Simulation summary

When Al(CH$_3$)$_3$ on Mo(321) with 3.6 preadsorbed N(CH$_3$)$_2$ per nm² (simulation cell of 1.11 nm² in the surface plane) is calculated with r²SCAN+rVV10//rev-vdW-DF2 (remark: a rough estimate, and no saddle), the energy for the molecule to squeeze through the adlayer, with the gas-phase molecule as zero is 0.27 eV.

We ran rev-vdW-DF2 on adsorbed TaCl$_5$ on the silicon-terminated (10$\bar{1}$2) surface of TaSi$_2$ already bearing 6.5 CH$_3$ per square nanometer (simulation cell of 1.53 nm² in the surface plane) (remark: a rough estimate, and no saddle; the path's top lies elsewhere) and found that its energy for the molecule to squeeze through the adlayer, with the gas-phase molecule as zero is 0.43 eV.

When AlH(CH3)2 adsorbed on Al-terminated RuAl(100) precovered with 2.5 (EtCp) per nm² (1.61 nm² cell) is calculated with rev-vdW-DF2 (remark: the search may have missed a lower arrangement of the layer; a rough estimate, and no saddle), the energy for the molecule to squeeze through the adlayer, with the gas-phase molecule as zero is 0.34 eV.